Compound	Symmetry	Functional	Result
Ba3BiAs	P21/c	r2SCAN+rVV10	second-order elastic constant C11 60.1 GPa; second-order elastic constant C12 17.5 GPa; second-order elastic constant C13 15.6 GPa; second-order elastic constant C22 48.3 GPa; second-order elastic constant C23 22.2 GPa; second-order elastic constant C33 32.6 GPa
TlSbBr6	C2/c, #15	r2SCAN+rVV10	shortest Sb–Br bond length 2.57 Å; shortest Tl–Br bond length 3.41 Å
CrCo5Ga4	P4/mmm	r2SCAN	ε2^inter(0.5 eV) 51; ε2^inter(0.75 eV) 36; ε2^inter(1 eV) 27; ε2^inter(1.25 eV) 27; ε2^inter(1.5 eV) 22; ε2^inter(2 eV) 17
Y2Ag3ScTe6	C2/m, #12	r2SCAN+rVV10 shifted to the HSE06 gap	static refractive index n(0) 3.18; high-frequency dielectric constant 10.1; RI at 589 nm 4.05; birefringence in the long-wavelength limit 0.163; birefringence at a wavelength of 589 nm 0.586; lowest photon energy with direct absorption coefficient α_dir ≥ 1 μm⁻¹ 1.93 eV
TiIr6Zn5	Immm	r2SCAN	real part of the dielectric constant at a wavelength of 633 nm 4.2; ε2 at 633 nm 18
KAgSeF6	P312, #149	HSE06	computed lowest direct bandgap 5.54 eV; computed band gap in the presence of spin-orbit coupling 5.33 eV; computed minimum direct band gap with spin-orbit coupling 5.38 eV
C4H4F3LiO6S	P21/c	r2SCAN+rVV10	B/G 2.18; compressional wave velocity 3.35 km/s; transverse wave speed cT 1.79 km/s; average acoustic velocity 2.00 km/s; θD 269 K; minimum lattice thermal conductivity 0.79 W/(m K)
Tl3LaPu2Se6	C2/m, #12	r2SCAN+rVV10	main component Vzz of the EFG tensor at La 4.53 ×10²¹ V/m²; quadrupole asymmetry parameter for lanthanum 0.17; magnitude of the La quadrupole coupling constant 22.6 MHz; maximum lanthanum nuclear quadrupole resonance (NQR) frequency 4.82 MHz
Ca4MgAg	F-43m, #216	r2SCAN	DOS at the Fermi level 0.93 per eV per atom
RbNa2PdO2	Pnnm, #58	r2SCAN	average electron effective mass 11.00 m0
Ni4ZnN	C2/c, #15	r2SCAN	lightness (L*) 78; a* coordinate in CIELAB color space 0.00; b* (CIELAB color) 6; C* 6
Mo3P2	Pnma, #62	r2SCAN	maximum ρλ over the transport axes 28.2 ×10⁻¹⁶ Ω m²